Crystal  Symmetry  System  Functional  Nearest-neighbor Mn-P distance (charge state +1) [angstrom]  Δr(Mn) from the lattice site, q = +1 [angstrom]  Nearest-neighbor Mn-P distance (charge state 0) [angstrom]  Δr(Mn) from the lattice site, q = 0 [angstrom]  Nearest-neighbor Mn-P distance (charge state -1) [angstrom]  Δr(Mn) from the lattice site, q = -1 [angstrom]
AlInP2  P-4m2  Mn at the In position  DFT-r2SCAN  2.38  0.01  2.38  0.01  2.44  0.01